- V2ReS6 in Cm: HSE06+D3(BJ) density of states within about 0.2 eV of the Fermi level 0.319 states/eV per atom
- TaZrCN in R-3m, on the lattice of TaNbCN: TPSS density of states within about 0.2 eV of the Fermi level 0.268 states/eV per atom
- Ca2Ni4AgBi3 in P-4m2: DFT-LDA density of states within about 0.2 eV of the Fermi level 0.569 states/eV per atom
- Ca6Cd2N in Fm-3m, biaxial ε_∥ = +1%, (111) plane: BEEF-vdW density of states within about 0.2 eV of the Fermi level 0.808 states/eV per atom, energy relative to the unstrained cell 1.079 meV/atom, mean in-plane stress, positive in tension 0.628 GPa